r2SCAN run on Zr3TaOs3Si2 (P-62m), (10-10) surface finished: E_surf = 2.66 J/m^2